According to B2GP-PLYP-D3(BJ)//ωB97X-D3(BJ), the gas-phase dissociation SnMe3(CH2Ph) → SnMe2(CH2Ph) + CH3 (remark: not checked against measurements) has a bond dissociation energy at 0 K of 2.88 eV. At the PBE0-D3(BJ)//ωB97X-D3(BJ) level, the gas-phase dissociation IrMe(CO)3 → Ir(CO)3 + CH3 (remark: not checked against measurements) shows a bond dissociation energy at 0 K of 2.73 eV. At the r²SCAN-D4//ωB97X-D3(BJ) level, the gas-phase dissociation La(iPrCp)3 → La(iPrCp)2 + iPrCp (remark: not checked against measurements) shows a bond dissociation energy at 0 K of 3.99 eV. At the ωB97M-V//ωB97X-D3(BJ) level, the gas-phase fragmentation of Mo(C6H6) into atomic molybdenum and C6H6 (remark: not checked against measurements) shows a bond dissociation energy at 0 K of 1.18 eV. At the CCSD(T)//ωB97X-D3(BJ) level, the reaction SnBr2I(g) → SnBrI(g) + Br(g) (remark: not checked against measurements) shows a bond dissociation energy at 0 K of 1.46 eV. At the B2GP-PLYP-D3(BJ)//ωB97X-D3(BJ) level, the reaction MoF4Cl2(g) → MoF3Cl2(g) + F(g) (remark: not checked against measurements) shows a bond dissociation energy at 0 K of 3.34 eV. According to B2GP-PLYP-D3(BJ)//ωB97X-D3(BJ), the gas-phase dissociation Me2O → CH2OMe + H (parent molecule: dimethyl ether) (remark: not checked against measurements) has a bond dissociation energy at 0 K of 3.98 eV. At the PBE0-D3(BJ)//ωB97X-D3(BJ) level, the gas-phase dissociation Ru(allyl)I(CO) → Ru(allyl)I + CO (remark: not checked against measurements) shows a bond dissociation energy at 0 K of 2.14 eV. At the B2GP-PLYP-D3(BJ)//ωB97X-D3(BJ) level, the gas-phase dissociation InCl3(OMe2) → InCl2(OMe2) + Cl (remark: not checked against measurements) shows a bond dissociation energy at 0 K of 3.93 eV. According to B2GP-PLYP-D3(BJ)//ωB97X-D3(BJ), the gas-phase dissociation WI6 → WI5 + I (remark: not checked against measurements; the neutral has a lower form) has a bond dissociation energy at 0 K of 1.18 eV. At the PBE0-D3(BJ)//ωB97X-D3(BJ) level, the loss of SH from Si(SH)2 to give Si(SH) in the gas phase (remark: not checked against measurements) shows a bond dissociation energy at 0 K of 3.53 eV. According to PBE0-D3(BJ)//ωB97X-D3(BJ), the gas-phase dissociation InCl2(NHtBu) → InCl(NHtBu) + Cl (remark: not checked against measurements) has a bond dissociation energy at 0 K of 3.78 eV. At the CCSD(T)//ωB97X-D3(BJ) level, the reaction CH2FI(g) → CH2F(g) + I(g) (remark: not checked against measurements) shows a bond dissociation energy at 0 K of 2.22 eV. According to B2GP-PLYP-D3(BJ)//ωB97X-D3(BJ), the gas-phase dissociation GeCl2(thf) → GeCl(thf) + Cl (thf: tetrahydrofuran) (remark: not checked against measurements) has a bond dissociation energy at 0 K of 4.12 eV. According to r²SCAN-D4//ωB97X-D3(BJ), the gas-phase dissociation Ru(dmpd) → Ru + dmpd (dmpd: 2,4-dimethylpentadienyl) (remark: not checked against measurements; an atom's spin-orbit lowering may be too small) has a bond dissociation energy at 0 K of 2.99 eV. At the B2GP-PLYP-D3(BJ)//ωB97X-D3(BJ) level, the loss of AsH3 from GaH(AsH3) to give GaH in the gas phase (remark: not checked against measurements) shows a bond dissociation energy at 0 K of 0.23 eV. According to PBE0-D3(BJ)//ωB97X-D3(BJ), the gas-phase dissociation Mo(EtCp)(CO)(NO) → Mo(EtCp)(CO) + NO (remark: not checked against measurements) has a bond dissociation energy at 0 K of 3.34 eV. At the ωB97M-V//ωB97X-D3(BJ) level, the gas-phase dissociation Ir(NMe2)2 → Ir(NMe2) + NMe2 (remark: not checked against measurements) shows a bond dissociation energy at 0 K of 3.29 eV. At the ωB97M-V//ωB97X-D3(BJ) level, the gas-phase dissociation HfCl3(OSiMe3) → HfCl2(OSiMe3) + Cl (remark: not checked against measurements) shows a bond dissociation energy at 0 K of 5.33 eV. At the B2GP-PLYP-D3(BJ)//ωB97X-D3(BJ) level, the gas-phase dissociation MoMe(CO) → MoMe + CO (remark: not checked against measurements) shows a bond dissociation energy at 0 K of 0.98 eV. At the PBE0-D3(BJ)//ωB97X-D3(BJ) level, the gas-phase dissociation SiH2(NSi2H6) → SiH(NSi2H6) + H (remark: not checked against measurements) shows a bond dissociation energy at 0 K of 2.39 eV. At the PBE0-D3(BJ)//ωB97X-D3(BJ) level, the gas-phase dissociation Mo(PhEt)(CO)3 → Mo(PhEt)(CO)2 + CO (PhEt: ethylbenzene) (remark: not checked against measurements) shows a bond dissociation energy at 0 K of 2.39 eV. According to PBE0-D3(BJ)//ωB97X-D3(BJ), the gas-phase dissociation MoO2Cl2(OMe2) → MoO2Cl(OMe2) + Cl (remark: not checked against measurements) has a bond dissociation energy at 0 K of 3.49 eV. At the CCSD(T)//ωB97X-D3(BJ) level, the reaction Sn(O)H(g) → SnO(g) + H(g) (remark: not checked against measurements) shows a bond dissociation energy at 0 K of 0.59 eV. At the B2GP-PLYP-D3(BJ)//ωB97X-D3(BJ) level, the gas-phase dissociation Ge(OH)(dmamp) → Ge(dmamp) + OH (dmamp: 1-dimethylamino-2-methyl-2-propoxo) (remark: not checked against measurements) shows a bond dissociation energy at 0 K of 4.45 eV. At the ωB97M-V//ωB97X-D3(BJ) level, the gas-phase dissociation GaBr3(SMe2) → GaBr3 + Me2S (remark: not checked against measurements) shows a bond dissociation energy at 0 K of 1.10 eV. According to ωB97M-V//ωB97X-D3(BJ), the gas-phase dissociation C2H5Cl → CH2ClCH2 + H (parent molecule: chloroethane) (remark: not checked against measurements) has a bond dissociation energy at 0 K of 4.29 eV. At the ωB97M-V//ωB97X-D3(BJ) level, the gas-phase atomization of MgBr to Mg + Br (remark: not checked against measurements) shows a bond dissociation energy at 0 K of 2.39 eV. At the r²SCAN-D4//ωB97X-D3(BJ) level, the gas-phase dissociation GeH2(tBu) → GeH2 + tBu (remark: not checked against measurements) shows a bond dissociation energy at 0 K of 1.77 eV. According to r²SCAN-D4//ωB97X-D3(BJ), the gas-phase dissociation IrCp(CO)(CNMe) → IrCp(CO) + CNMe (CNMe: methyl isocyanide) (remark: not checked against measurements; a ground state's spin is unsure) has a bond dissociation energy at 0 K of 3.09 eV. At the PBE0-D3(BJ)//ωB97X-D3(BJ) level, the gas-phase dissociation AuMe(C2H4) → Au(C2H4) + CH3 (remark: not checked against measurements) shows a bond dissociation energy at 0 K of 3.26 eV. According to r²SCAN-D4//ωB97X-D3(BJ), the gas-phase dissociation AlMe2Cl → AlMeCl + CH3 (remark: not checked against measurements) has a bond dissociation energy at 0 K of 3.26 eV.